Computed values

Compound; Case; Method; Remark; CBM depth below vacuum [eV]
MgO; sheet; PBEsol; -; 1.68
FIPb; atomically thin sheet, ε_biax = +0.75% in plane; r2SCAN; -; 4.20
gold(I) bromide; atomically thin sheet, +6% in-plane uniaxial strain perpendicular to the shortest lattice vector, other dimensions fixed; HSEsol; -; 2.95
ordered PtS0.5Se1.5; atomically thin sheet; r2SCAN; doubtful; 4.27